Pt-covered Rh(111) held at 160 °C under 100 Pa | VASP (RPBE) (remark: counted from water less hydrogen) | energy of oxygen in the adsorbed state: 1.97 eV
Os₃Re/Re/Ru(0001) surface (T = 400 °C, p = 100 Pa) | VASP (RPBE) (remark: counted from water less hydrogen) | energy of oxygen in the adsorbed state: -0.39 eV
Os3Au/Ru(0001) at −1% strain, 150 °C, 100 Pa | Our DFT code (PBE) (remark: counted from water less hydrogen) | energy of oxygen in the adsorbed state: -0.21 eV
Cu(111) (T = 400 °C, p = 100 Pa) | VASP (RPBE) (remark: counted from water less hydrogen) | energy of oxygen in the adsorbed state: 1.02 eV
Os(0001) at +1% strain, 400 °C, 10000 Pa | RPBE (remark: counted from water less hydrogen) | energy of oxygen in the adsorbed state: -0.11 eV
Pt/Re(0001) at −2% strain, 25 °C, 1 Pa | Our DFT code (PBE) (remark: counted from water less hydrogen) | energy of oxygen in the adsorbed state: 1.97 eV
Au₃Pd/Au(111) under +1.5% strain at 400 °C and 10000 Pa | VASP (RPBE) (remark: counted from water less hydrogen) | energy of oxygen in the adsorbed state: 2.28 eV
Ir(111), 250 °C, 100 Pa | VASP (RPBE) (remark: counted from water less hydrogen) | energy of oxygen in the adsorbed state: 1.07 eV
Cu₃Pd/Cu(111) under +1.5% strain at 400 °C and 100 Pa | Our DFT code (PBE) (remark: counted from water less hydrogen) | energy of oxygen in the adsorbed state: 1.09 eV
Ru(0001) (T = 300 °C, p = 100 Pa) | RPBE (remark: counted from water less hydrogen) | energy of oxygen in the adsorbed state: -0.20 eV
osmium (0001) surface capped with Ru₃Pt (1000 Pa, 50 °C) | VASP (RPBE) (remark: counted from water less hydrogen) | energy of oxygen in the adsorbed state: 0.01 eV
ruthenium (0001) surface capped with Ru₃Pd (100 Pa, 150 °C) | Our DFT code (PBE) (remark: counted from water less hydrogen) | energy of oxygen in the adsorbed state: -0.34 eV
Ir/Re/Ru(0001) (ε = +1.5%, T = 150 °C, p = 100 Pa) | Our DFT code (PBE) (remark: counted from water less hydrogen) | energy of oxygen in the adsorbed state: 1.31 eV
Pt/Pd/Au(111) (ε = −2%, T = 300 °C, p = 100 Pa) | Our DFT code (PBE) (remark: counted from water less hydrogen) | energy of oxygen in the adsorbed state: 0.79 eV
Pt/Ir/Ru(0001) (ε = −1.5%, T = 75 °C, p = 100 Pa) | VASP (RPBE) (remark: counted from water less hydrogen) | energy of oxygen in the adsorbed state: 2.11 eV
Pt3In/Ru(0001) at −1% strain, 160 °C, 10000 Pa | VASP (RPBE) (remark: counted from water less hydrogen) | energy of oxygen in the adsorbed state: 1.93 eV
Rh(111) at −1% strain, 60 °C, 100 Pa | RPBE (remark: counted from water less hydrogen) | energy of oxygen in the adsorbed state: 0.69 eV
Cu/Ni/Cu(111) at −1% strain, 150 °C, 10000 Pa | Our DFT code (PBE) (remark: counted from water less hydrogen) | energy of oxygen in the adsorbed state: 0.94 eV
gold (111) surface capped with Au₃Ag (100 Pa, 300 °C) | Our DFT code (PBE) (remark: counted from water less hydrogen) | energy of oxygen in the adsorbed state: 2.49 eV
Os/Ir/Ru(0001) at 190 °C and 10000 Pa | Our DFT code (PBE) (remark: counted from water less hydrogen) | energy of oxygen in the adsorbed state: -0.22 eV
Cu/Ir(111) at −1% strain, 150 °C, 10000 Pa | Our DFT code (PBE) (remark: counted from water less hydrogen) | energy of oxygen in the adsorbed state: 0.57 eV
Os₃Ag/Os(0001) under +1% strain at 300 °C and 1000 Pa | Our DFT code (PBE) (remark: counted from water less hydrogen) | energy of oxygen in the adsorbed state: -0.63 eV
Ir₃Ru/Ru(0001) under −1.2% strain at 85 °C and 10000 Pa | VASP (RPBE) (remark: counted from water less hydrogen) | energy of oxygen in the adsorbed state: 0.95 eV
iridium (111) surface capped with Pt₃Au (10000 Pa, 400 °C) | RPBE (remark: counted from water less hydrogen) | energy of oxygen in the adsorbed state: 1.93 eV